Calculations on RbSc3Te4 in #194 (ion: Rb, by: vacancy, directions: 1) with a learned potential (on structures that it relaxed and DFT didn't) yield a ML-potential V_Rb hopping barrier E_mig for the easiest percolating pathway of 0.26 eV.